DFT results

According to r²SCAN shifted to the HSE06 gap, RuKCs2OF5 (I4mm) has a refractive index at 589 nm (across c) of 1.58 and a refractive index at 589 nm (along c) of 1.73.
According to DFT-r2SCAN, Sn2RhCa (Cmcm) has a mean Bader charge (Ca) of 1.37 e, a mean Bader charge (Rh) of -1.17 e and a mean Bader charge (Sn) of -0.10 e.
According to DFT-r2SCAN, IrRh9Ni2 (P4/mmm) has a resistivity times mean free path along worst axis of 16.0 ×10⁻¹⁶ Ω m².
At the DFT-r2SCAN level, RhRuMnSb (F-43m) shows a net magnetic moment of 1.25 μB/atom.
At the DFT-r2SCAN level, TiHoSi (P4/nmm) shows a reflectance (450 nm) of 53 %, a reflectance (550 nm) of 47 %, a reflectance (633 nm) of 48 % and a reflectance (650 nm) of 47 %.
According to DFT-r2SCAN, Sr6N3Cl2F (P-3m1) has a hole mass (in the ab plane) of 8.5 m_e.
According to DFT-r2SCAN, Zr2Co2Au (P4/mbm) has a resistivity times mean free path along worst axis of 18.3 ×10⁻¹⁶ Ω m².
According to DFT-r2SCAN, Ir4Y5Si10 (P4/mbm) has a density of 7.32 g/cm³.